First-principles data

Within HSE06, oxygen vacancy (V_O) close to the interface between amorphous Al2O3 and amorphous SiO2 (5.4 Å into the amorphous Al2O3 from interface 2, at a site bonded to 2 Al) (remark: one site in one model; shallow levels aren't counted; a nearby site is lower; a lower state of another sort isn't counted; includes a wider rearrangement of the stack; a lower structure may be missing) is found to have a stable charge state at the VBM of amorphous Al2O3 of 2 e and a stable charge state at the CBM of amorphous Al2O3 of 0.00 e.